half-Heusler MnPtSn | GGA-PBE | net magnetic moment μ: 1.18 Bohr magnetons per atom [experimental value: saturation moment per atom = 1.17 μB (ground state)]
B20 CoSi in P2₁3, under biaxial strain of +2.4% in the (111) plane | GGA-PBEsol | lowest optical-branch frequency at the BZ center (negative for an imaginary mode): 181.6 cm-1
Ga2NP in P-3m1 | r²SCAN (remark: doubtful: it includes the strain energy of another functional's geometry) | ΔHf: 0.33 eV atom⁻¹
SnGeO4 in P21/c, -1.5% biaxial strain in the (100) plane | GGA-PBE | lattice parameter along the a axis: 5.574 Å | lattice parameter b: 4.623 Å | cell parameter along the c axis: 5.473 Å | calculated density: 6.476 g cm⁻³ | nearest-neighbor distance averaged over all atoms: 1.933 Å | minimum distance from Ge to its nearest neighbors: 1.895 Å
GeSi5N8 in Pm, +3% biaxial strain in the (001) plane, other dimensions held | revPBE | CBM effective mass: 0.50 m_e
Ga₂InAsSb₂ in I4̄m2 | RPBE (remark: doubtful: the k-mesh, or the interpolation on it, may be too coarse) | density of states within about 0.2 eV of the Fermi energy: 0.413 states/eV per atom
GaAl₅P₃As₃ in P3m1 | GGA-PBEsol | B0: 79 GPa
Mg₃STe₂ in P3m1 | PET-OMAD-S+D3(BJ) (machine-learned potential) | volume per atom: 28.3 Å³/atom